First-principles data

HfWTi₂Si₄ (hafnium tungsten titanium silicide) (Pmm2, orthorhombic), at p = 12 GPa; TPSS; density of states within about 0.2 eV of the Fermi level 0.429 states/eV per atom
ordered Ga₀.₅Al₀.₅N (Cm, monoclinic); PBE0@PBE; computed smallest direct gap 4.935 eV
ordered K₀.₅Na₀.₅Sr₀.₅Ca₀.₅Br₃ (R3, rhombohedral); MACE-MPA-0 (machine-learned potential); volume 36 Å³ per atom
NaCdF₃ (sodium cadmium fluoride) (Pm3̄m, cubic); PBEsol+D3(BJ); median energy of the optical transitions 10.75 eV; Poisson's ratio (Hill average) 0.375; longitudinal speed of sound in a polycrystal 4.830 km/s; transverse speed of sound in a polycrystal 2.163 km/s; elastic Debye temperature 287.2 K
Hg3ZnS2Te2 (P3m1), +2.4% biaxial strain in the (0001) plane; vdW-DF2; energy relative to the unstrained cell 7.791 meV/atom; mean in-plane stress, positive in tension 1.541 GPa
Ni-Cu compound NiCu₆ (C2/m, monoclinic), under uniaxial strain of -1.5% in the [010] direction; MEAM (force field); energy relative to the unstrained cell 1.403 meV/atom; uniaxial stress, positive in tension -2.662 GPa
Y2Mn3RuSi4 (P-4m2); GGA-PBEsol; bulk modulus 150 GPa
Nb₃As₂ (niobium arsenide) (P4/m, tetragonal); SevenNet-l3i5 (machine-learned potential); shear modulus (Hill average) 58.68 GPa; Young's modulus (Hill average) 157.5 GPa; elastic constant C11 246.3 GPa; elastic constant C12 129.9 GPa; elastic constant C13 134.2 GPa; elastic constant C33 211.4 GPa
V-Cr compound V₉Cr₄ (R3̄m, rhombohedral); GGA-PBEsol; volume 13 Å³ per atom
ordered Ba₀.₅Ca₀.₅HfO₃ (P4/mmm, tetragonal); SevenNet-0 (machine-learned potential); lowest optical phonon at the zone centre (negative if imaginary) -137.8 cm⁻¹
KNp2Se6 (Immm); PBEsol+SOC (remark: doubtful: the average over energy may be far from the value at the Fermi level itself, and can even change the other way); density of states within about 0.2 eV of the Fermi level 1.514 states/eV per atom
Zr4Ti2WBi (Amm2); HSE12s; density of states within about 0.2 eV of the Fermi level 0.540 states/eV per atom
Fe2Mn3Pt2Ni (Pmm2); DFT-LDA; spin polarisation near the Fermi level -18.18 %; largest spin moment on one atom 3.431 μB
Ag2ZnSi2 (C2/m); revTPSS; density of states within about 0.2 eV of the Fermi level 0.317 states/eV per atom
ZrSn₂Se₆ (zirconium tin selenide) (P3̄1m, trigonal); DFT-LDA; density of states within about 0.2 eV of the Fermi level 0.209 states/eV per atom
Mg-Pd-Ag-Au compound Mg₂Pd₅Ag₃Au₂ (Cm, monoclinic), at p = 7.5 GPa; r²SCAN; density of states within about 0.4 eV of the Fermi level 0.323 states/eV per atom
Pb₂CdBeS₄ (lead cadmium beryllium sulfide) (P3m1, trigonal), same cell size and shape as Pb₂CdBeSe₄; r2SCAN+rVV10; electron effective mass 0.98 electron masses
Mg-Ni-Ag compound Mg₂NiAg (Fm3̄m, cubic); HSE12s; bulk modulus 75 GPa
ordered Mg₀.₂₅Cd₀.₇₅O (Pmmm, orthorhombic), +3% (001) biaxial strain, out-of-plane dimension fixed; AM05; density of states within about 0.2 eV of the Fermi level 0.104 states/eV per atom; energy relative to the unstrained cell 21.98 meV/atom; mean in-plane stress, positive in tension 9.019 GPa
NiPdIn2 (Pmm2), -0.5% biaxial strain in the (001) plane; HSE; density of states within about 0.4 eV of the Fermi level 0.284 states/eV per atom; energy relative to the unstrained cell 0.435 meV/atom; mean in-plane stress, positive in tension -0.952 GPa
ZrWN2 (P-6); rev-vdW-DF2; volume 12 Å³ per atom
Ta-W-Mo compound Ta₃W₃Mo₂ (Immm, orthorhombic); EAM (force field); bulk modulus 251 GPa
NaClF (I4/mmm, tetragonal), +0.8% (110) biaxial strain; mBEEF; hole mass (harmonic mean over directions) 1.918 m_e
Nb-Ta-Co-Ir compound NbTaCo₃Ir (R3m, rhombohedral); HSE (remark: doubtful); lowest optical phonon at the zone centre (negative if imaginary) 85.34 cm⁻¹